DFT results

Calculations on VMnIrRh (space group #47) (ε$_{biax}$ = +3% in the (001) plane) with GGA-PBEsol (remark: doubtful) yield a maximum distance from Mn to its first-shell neighbors of 2.692 Å and a strain along the (001) plane normal of -3.006 %.
With GGA-PBEsol, we obtain for Hf$_2$Ti$_2$Mn$_3$Ir (space group #47) (ε$_{biax}$ = +0.8% in the (100) plane) a maximum distance from Mn to its first-shell neighbors of 2.675 Å and a strain along the (100) plane normal of -0.589 %.
With GGA-PBEsol, we obtain for YMn3Ga9 (space group #12) (uniaxial strain ∥ [001]: +3%) a maximum distance from Mn to its first-shell neighbors of 2.680 Å and an avg. transverse strain ε$_T$ of -1.021 %.
Calculations on NbMnFe (space group #74) (uniaxially strained by +2% along [100]) with r²SCAN yield a maximum distance from Mn to its first-shell neighbors of 2.382 Å and an avg. transverse strain ε$_T$ of -0.614 %.
With r²SCAN, we obtain for AgMnTiS4 (space group Imma) (-3% biaxial strain in the (001) plane) a maximum distance from Mn to its first-shell neighbors of 2.695 Å and a strain along the (001) plane normal of 4.503 %.
With GGA-PBEsol, we obtain for MnO$_2$ (manganese dioxide) (space group #58) (ε$_{biax}$ = +0.5% in the (001) plane) a maximum distance from Mn to its first-shell neighbors of 1.885 Å and a strain along the (001) plane normal of -0.346 %.
Calculations on FeMnNi3 (space group Cmcm) (at 7.5 GPa) with r²SCAN yield a maximum distance from Mn to its first-shell neighbors of 2.658 Å and a volumetric strain of -3.819 %.
With r²SCAN, we obtain for MnAl$_6$ (space group #63) a maximum distance from Mn to its first-shell neighbors of 2.612 Å.
Calculations on Mn$_4$P$_3$ (space group #12) (pressurized to 6 GPa) with r²SCAN yield a maximum distance from Mn to its first-shell neighbors of 2.549 Å and a volumetric strain of -8.103 %.
With r²SCAN, we obtain for Mn$_6$B$_2$Si (space group #71) (ε$_{biax}$ = -0.8% in the (100) plane) a maximum distance from Mn to its first-shell neighbors of 2.677 Å and a strain along the (100) plane normal of 0.616 %.
With GGA-PBEsol, we obtain for Mn$_3$Co$_3$Ni$_2$ (space group #71) (ε$_{biax}$ = +2% in the (100) plane) a maximum distance from Mn to its first-shell neighbors of 2.840 Å and a strain along the (100) plane normal of -2.781 %.
With HSE, we obtain for beta-Mn2V2O7 (space group C2/m) (-0.8% biaxial strain in the (001) plane) a maximum distance from Mn to its first-shell neighbors of 2.303 Å and a strain along the (001) plane normal of 0.782 %.
With r2SCAN+rVV10, we obtain for MnIrO$_4$ (space group #10) (ε$_{biax}$ = -1% in the (100) plane) (remark: doubtful) a maximum distance from Mn to its first-shell neighbors of 1.930 Å and a strain along the (100) plane normal of 1.241 %.
Calculations on MnSn6 (space group Cmcm) (at 2 GPa) with r²SCAN yield a maximum distance from Mn to its first-shell neighbors of 3.290 Å and a volumetric strain of -3.583 %.
With r²SCAN, we obtain for MnFeGe (space group #59) a maximum distance from Mn to its first-shell neighbors of 3.154 Å.
Calculations on Mn$_2$NiPdAl$_4$ (space group #47) with GGA-PBEsol yield a maximum distance from Mn to its first-shell neighbors of 3.204 Å.